Computed values

[r²SCAN+rVV10] TiOF2 (P21/c): net spin moment = 0.0 Bohr magnetons per atom
[diffusion Monte Carlo on cohesion (with LDA's fixed nodes, against r²SCAN)] 3R-ZrCl2: DMC correction to the cohesive energy = 0.11 eV per atom
[HSE06 hybrid DFT] LiBaRuF6 (P21/c, No. 14): theoretical smallest direct gap = 2.78 eV
[r2SCAN meta-GGA] Mn3N (P-4m2): density = 4.87 g/cm3, energy above the lowest-energy combination of other phases = 336 meV per atom, energy of cohesion = 3.66 eV per atom, DOS at E_F = 0.34 per eV per atom
[r2SCAN meta-GGA] BaLa2SnTe2 (P-3m1, No. 164): incompressibility = 43 GPa
[r2SCAN meta-GGA] BaLaSbO5 (P21/c, No. 14), no spin: volume per atom = 18 A^3/atom
[r2SCAN meta-GGA] Ac2InWO3N3 (R3, No. 146): incompressibility = 155 GPa
[r²SCAN+U] LaNiInRuO6 (P-1, No. 2): volume per atom = 12 A^3/atom